- ZrRuN (Pmn21): MACE-MPA-0 (machine-learned potential) bulk modulus 169 GPa